| Formula | Space group | Case | Method | Remark | Result |
|---|---|---|---|---|---|
| Pd2Sb | Cmc21 | r2SCAN structure, axes a < c < b | HSE06 + Boltzmann transport with a constant relaxation time | the same calculation in r2SCAN missed its lab check on Hall coefficients for a constant mean free path; a component's sign depends on the scattering that is assumed | low-field Hall coefficient R_0 for H ∥ a at T = 295 K -15.1 ×10⁻¹⁰ m³/C; ordinary Hall coefficient R_0 at 295 K in a weak field parallel to b (negative for electron-like carriers) 3.07 ×10⁻¹⁰ m³/C; 295 K low-field ordinary Hall coefficient (B along c, electrons negative, holes positive) -6.08 ×10⁻¹⁰ m³/C; ordinary Hall coefficient R_0 in the weak-field limit at 295 K, averaged over directions (negative for electron-like carriers) -6.04 ×10⁻¹⁰ m³/C |
| gas-phase ion-pair formation e⁻ + tBuCHO → (CH3)3CCO⁺ + H⁻ + e⁻ | - | parent molecule: 2,2-dimethylpropanal | PBE0-D3(BJ)//ωB97X-D3(BJ) | not checked against measurements | thermodynamic threshold energy at 0 K 9.56 eV |
| an N vacancy near the interface of Al2O3 on GaN(0001) | - | 1.5 Å into the GaN from interface 1, the Ga face, (0001), of GaN against Al2O3, at a site bonded to 4 Ga | DFT-HSE06 | one site in one model; one charge is only metastable; not converged with the cell's size; this method missed its lab check; includes rebonding | ΔQ (-1/-3) 10.9 amu^½ Å |
| gaseous GeH3(NEtMe)⁺ | - | doublet, cation of: (ethylmethylamino)germane | ωB97X-D3(BJ) | - | ZPE 3.653 eV |
| otherwise clean Si(001)-2×1 in which one C atom sits in the nearest like top site that has no bond to the site | - | reaction SiH2* → SiH* + H* (decomposition of an adsorbed fragment; the group's H moves to a surface Si atom that is two bonds from its site) bridging the two atoms of one dimer (Si and Si), 2.36 nm² cell | r2SCAN+rVV10 | not checked against measurements | ΔE to the best-site product found -0.33 eV |
| O vacancy near the amorphous-Al2O3/bixbyite-In2O3(001) interface | - | 2.4 Å into the bixbyite In2O3 from interface 1, total charge 0, reaction: the O vacancy + H2 → 2 H on its cations | r2SCAN+rVV10 | one path at one site in one model; the products have a lower arrangement; not checked against measurements | back-reaction barrier, E_b,rev 1.30 eV; reaction energy (negative = exothermic) -0.89 eV |
| Mo native oxide, modeled as a-MoO3 with 4.1 OH/nm² | - | reaction [C4H9O3P]H* + MoO2Cl2 → [C4H9O3P]MoO2Cl* + HCl at a full inhibitor layer of butylphosphonic acid (bound by BuPO3H2 + OH* → PC4H10O3* + H2O; 3.4 per nm²), less one molecule per cell,, 1.46 nm² cell | ωB97M-V//r2SCAN+rVV10 | not checked against measurements; a structure isn't fully relaxed; one patch of a glass that a learned potential made; the reference layer relaxed to a lower form | reaction energy from the separated reactants to the separated products -0.38 eV |
| Co at the fcc Cu Σ27(115)[1-10] symmetric tilt grain boundary | - | one solute atom per 1.00 nm² | DFT-PBEsol | the same calculation in r2SCAN missed its lab check | E_seg at the most favorable segregation site, relative to a substitutional site in bulk Cu (negative if bound) 0.10 eV |
| zinc-blende SiGe | #216 | missing Ge atom (VGe), an ordered alloy, charge -3, spin 1/2, about C2v symmetry, nucleus: Ge with 4 Si at 2.40 to 2.43 Å, 6.51 Å from the atom with the most spin, mean of 2 alike | r2SCAN on HSE06 geometries | a lower, rearranged state exists; the state is in doubt | spin density integrated over the atom's Voronoi cell 0.016 electrons |
| the reactant complex of the gas-phase oxidative addition Ru(CH2CHCH2)2 + SiH2Cl2 → RuH(CH2CHCH2)2(SiHCl2) | - | singlet | PW6B95-D3(BJ)//ωB97X-D3(BJ) | not checked against measurements | H_rel (298 K, separated reactants as zero) -104.9 kJ mol⁻¹ |
| silicon (space group Fd-3m) substitutionally doped with antimony to 7.7×10²⁰ atoms/cm³ (1.56 atomic percent) | - | periodic array of neutral dopants, at the undoped r2SCAN lattice, no spin-orbit coupling | DFT-r2SCAN | not checked against measurements | E_F − E_C (undoped host with the same number of electrons in jellium) 0.237 eV |
| Si(111), with one H on each top Si atom, after replacing 0.9 H per nm² by F | - | 1.15 nm² cell | HSE06//r2SCAN+rVV10 | r2SCAN+rVV10 missed its lab check on level shifts | vacuum level shift relative to the unmodified surface, referenced to the electrostatic potential deep in the slab 0.22 eV |
| indium(III) arsenide | #216 | (110) antiphase boundary, after sliding sideways from the ideal structure, under 2% tensile biaxial strain in the plane | DFT-r2SCAN | not checked against measurements | fault energy per unit area 408 mJ/m² |
| bare TiN(100) | - | reaction Mo(MeCp)(CO)2(NO) → O* + C8H7MoNO2* (Mo(MeCp)(CO)2(NO) = dicarbonyl(methylcyclopentadienyl)(nitrosyl)molybdenum) at a full inhibitor layer of butanethiol (bound by BuSH → C4H9S* + ½ H2; 5.6 per nm²), less one molecule per cell,, 1.78 nm² cell | optB88-vdW//r2SCAN+rVV10 | not checked against measurements; the reference layer relaxed to a lower form | ΔE_rxn (separated reactants → adsorbed products) -0.03 eV |
| Si–N bond cleavage by HF together with H3O⁺ in the silicon nitride cluster model Si(NH2)3-NHSi(NH2)3 in aqueous solution | - | 3 further explicit waters, etchant at 1 mol/L, its parts already together, associative path | PBE0-D3(BJ)/SMD//B3LYP-D4 | this method missed its lab check; probably overstates the barrier, as another protonated group would leave first; ωB97M-V's Si-N barriers are far below those from measured etch rates | Gibbs energy of activation at 25 °C taken as the largest increase from the reactants or any preceding minimum 55.9 kJ mol⁻¹; per-bond log10 TST rate (rate in s⁻¹) for 1 M preassociated etchant at T = 25 °C 3.0 |
| polar orthorhombic (Pca21) HfO2 with Ga on 12.5% of the cation sites and Ta on 12.5% of the cation sites | - | stress-free, one quasi-random Hf24Ga4Ta4O64 cell, single domain, axis 1 the long one and 3 along the polarization as counted from fluorite | DFT-r2SCAN | not checked against measurements; the polar phase is strongly distorted | stiffness coefficient C44 75 GPa; stiffness coefficient C55 22 GPa; stiffness coefficient C66 77 GPa |
| the gas-phase reaction CrCp2 + HF → CrCpF + CpH | - | - | r2SCAN-D4//PBE0-D3(BJ) | not checked against measurements; a ground state's spin is unsure | reaction enthalpy change, ΔH_rxn (298 K) 70.3 kJ mol⁻¹ |
| vacuum-separated HfO2 (111) slab containing 5 cation layers and constructed from the monoclinic structure (space group P21/c) | - | with 1 HF taken up on each face per 49 Å² cell | r2SCAN+rVV10 | not checked against measurements | longitudinal surface stress along the 7.26 Å edge of the surface cell (negative if compressive) 4.44 N/m; in-plane surface stress normal to the 7.26 Å lattice vector (positive = tensile) 1.37 N/m; abs. shear surface stress (along the 7.26 Å cell axis) 0.89 N/m |
| gaseous WOCl4(SMe2) | - | name: tetrachloro(dimethyl sulfide)oxotungsten | binary-encounter-Bethe (BEB) theory on Hartree-Fock orbitals with an ωB97M-V threshold | not checked against measurements; Hartree-Fock's electronic state may differ from DFT's | maximum total electron ionization cross section σ_max 25.4 Å²; electron energy at the ionization cross section maximum 75 eV |
| polar orthorhombic (Pca21) HfO2 with Sc on 3.12% of the cation sites and F on 1.56% of the anion sites | - | stress-free, one quasi-random Hf31ScO63F cell, uniform polarization reversal through the tetragonal structure | DFT-r2SCAN | not checked against measurements | energy barrier to polarisation reversal, ΔE_b 91.3 meV per formula unit; relative energy of the reversed state (initial state = 0, dopants not redistributed) 3.5 meV per formula unit; ferroelectric polarization P_s along c, half of the total reversal 2P_s 50.9 μC/cm² |
| peroxy linkage formed by self-trapped holes (charge state +2) in an amorphous oxide of In and Zn in the atomic ratio 2:1 | - | on atoms within a few Å of an O site at the top of the valence band, originally bonded to Zn at 1.89 Å, Zn at 1.90 Å, Zn at 1.94 Å, Zn at 2.02 Å | HISS | a learned potential made the glass; not checked against measurements, and a related check on crystals missed; one site in one model | (+2/0) level's depth below the conduction band minimum 1.60 eV; (+2/0) level relative to the valence band maximum 1.15 eV |
| β-gallium(III) oxide | - | complex of a Sn dopant on a Ga site and a missing Ga atom (SnGa–VGa), in the lowest form on its migration path | DFT-PBEsol | depends on the cell's size; not checked against measurements | Ω_rel for q = -2 with E_F at the valence-band maximum 8.2 Å³; relaxation volume (charge state -2, electron reservoir at the CBM) -6.4 Å³ |
| isolated neutral Ni–Y atom pair | - | lowest electronic state found, relative to the separate atoms | scalar-relativistic PBE0 | not checked against measurements | interatomic potential at 0.6 Å 978.7 eV; interatomic potential at 0.7 Å 537.3 eV; interatomic potential at 0.8 Å 298.5 eV; interatomic potential at 0.9 Å 172.6 eV; interatomic potential at 1 Å 102.8 eV; interatomic potential at 1.1 Å 61.89 eV |
| amorphous SiO2 with 4.1 OH/nm² | - | reaction [C2F3O2]* + Ru(EtCp)2 → EtCp* + [C2F3O2]Ru(EtCp) (Ru(EtCp)2 = bis(ethylcyclopentadienyl)ruthenium) at a full inhibitor layer of CF3COOH (bound by CF3COOH + OH* → C2O2F3* + H2O; 3.4 per nm²), less one molecule per cell,, 1.45 nm² cell | ωB97M-V//r2SCAN+rVV10 | not checked against measurements; one patch of a glass that a learned potential made; the by-product is still bonded; the slab has a lower form | reaction energy to the intermediate prior to byproduct loss, referenced to infinitely separated reactants 1.49 eV |